Compound & Symmetry & Case & Method & Remark & Electron affinity [eV] & expt. \\
\hline
CuPt-ordered Ga₀.₅Al₀.₅As & - & (112̄0) surface plane, 12.2 Å thick film & HSE06@PBE & - & 3.88 & - \\
GeSiO4 & P21/c & (001) surface, 9.4 Å film & PBE & - & 4.53 & - \\
SnGeSe2 & R3m & (11-20) surface, 8.2 Å film & r2SCAN & - & 3.95 & - \\
ordered CdSe₀.₅Te₀.₅ & P3m1, trigonal & (112̄0) surface plane, 4.5 Å thick film & PBE & - & 3.58 & - \\
orthorhombic MgSiN2 & Pna21 & (100) surface, 13.2 Å film & PBEsol & - & 2.56 & - \\
InSb & - & (110)-oriented slab, thickness ~9 Å, P replacing the outermost Sb atoms & PBEsol & - & 4.33 & - \\
Mg₂Si & Fm3̄m, cubic & (110) surface plane, 9.0 Å thick film & r²SCAN+D3(BJ) & - & 3.22 & - \\
Pb₃SnSeTe₃ & P4/mmm, tetragonal & (110) surface plane, 6.4 Å thick film & PBE & - & 3.40 & - \\
rock-salt CsCl & - & (001) surface plane, 6.9 Å thick film & HSE06 & - & 0.86 & - \\
Ba₂ZnO₃ & C2/c, monoclinic & (001) surface plane, 18.7 Å thick film & LDA & - & 1.28 & - \\
MgTe & - & (110)-oriented slab, thickness ~12 Å, S replacing the outermost Te atoms & HSE06@PBE & - & 3.47 & - \\
MoSTe & P3̄m1, trigonal & isolated sheet, 2-layer stack & vdW-DF-cx & - & 5.00 & - \\
rock-salt BaS & - & (110) surface plane, 11.4 Å thick film & PBEsol+D3(BJ) & - & 2.21 & BaS (cubic, Fm-3m): electron affinity = 0.84 eV (800 K) \\
WSTe & Cm, monoclinic & isolated sheet, 2-layer stack & optB88-vdW & doubtful & 3.36 & - \\
BiSbS₃ & - & isolated sheet & HSE06 & - & 5.05 & - \\
Ge & - & (001) surface plane, H-passivated thin film, t = 18.7 Å & rSCAN & - & 3.97 & - \\